DFT results

## a-In–Ga–Zn–O with cation ratio In:Ga:Zn = 1:1:2, Zn atom (bonded to 4 O; 3.59 Å from the defect) at an O vacancy holding one H (charge +1; as H on metal; the missing O was bonded to 1 In and 3 Zn; nearest metals Zn at 1.8 Å, In at 2.1 Å, Zn at 2.3 Å, Zn at 2.5 Å and Zn at 3.6 Å)
r2SCAN results
remark: not checked against measurements; a learned potential made the glass; without the cell's charged background, about 0.2 eV higher per unit of positive charge; with the core hole its sign may differ
initial-state contribution to the Zn 1s binding energy shift from the average over Zn atoms in the defect-free film: 0.28 eV
change in the atom's initial-state Zn 1s binding energy on introducing the defect: 0.04 eV

## non-crystalline InGaZnO4, Zn atom (bonded to 4 O; 3.37 Å from the defect) at an O vacancy (charge 0; the missing O was bonded to 1 In and 2 Ga; nearest metals Ga at 1.6 Å, Ga at 1.8 Å, In at 2.3 Å, Zn at 2.9 Å and Zn at 3.0 Å)
r2SCAN results
remark: not checked against measurements; a learned potential made the glass; with the core hole its sign may differ
initial-state contribution to the Zn 1s binding energy shift from the average over Zn atoms in the defect-free film: 0.48 eV
change in the atom's initial-state Zn 1s binding energy on introducing the defect: 0.11 eV